Computed values

Within r2SCAN+rVV10, a short-circuited metal-insulator-metal stack (metal: Pt(111), insulator: wurtzite Al0.67Sc0.33N(0001)) (8 cation planes thick, ordered alloy with zigzag chains of the rarer cation, fcc Pt strained to fit the film, abrupt single-domain model, polarized from bottom to top, with one added N atom in the layer of cation plane 7 from the bottom, one per 55 Å², neutral cell, planes counted from the interface that the polarization points away from) (remark: not checked against measurements) is found to have a band shift ΔE in cation layer 7 (defective minus pristine, Fermi levels aligned) of 0.02 eV and a band shift ΔE in cation layer 8 (defective minus pristine, Fermi levels aligned) of 0.07 eV.
the electron-induced dipolar dissociation of gaseous Mn(OH)(CO)3 into Mn(CO)3⁺ and OH⁻ was studied in CCSD(T)//ωB97X-D3(BJ) (remark: not checked against measurements; some of this molecule's thresholds have a large triples correction), where its reaction threshold energy from thermochemistry at 0 K equals 9.53 eV.
B on the Zn site at the 180° domain boundary on the (21-30) plane in wurtzite ZnO (IDB*-type boundary kinked every 2½ cells, advancing by displacement of its kinks, defect in the +1 charge state, 89 Å² of wall per defect) was studied in HSE06 on r2SCAN+rVV10 geometries (remark: not checked against measurements; uncorrected for its images' field, which can attract the wall), where its easier-direction activation barrier for a domain-wall step across the defect equals 0.397 eV, its energy barrier for the domain wall to step through the defect in the harder direction equals 0.410 eV, its Ea for domain-wall motion past the defect (overall, easy direction) equals 0.703 eV and its maximum cumulative energy rise as the domain wall passes the defect, harder direction equals 0.704 eV.
Within r2SCAN-D4//ωB97X-D3(BJ), the gas-phase protolysis Pt(CH3)3Cp + CH3SH → Pt(CH3S)(CH3)2Cp + CH4 (remark: the same calculation in ωB97M-V missed its lab check on activation energies) is found to have a ΔH‡ (298 K, singlet path, vs. separated reactants) of 105.9 kJ/mol.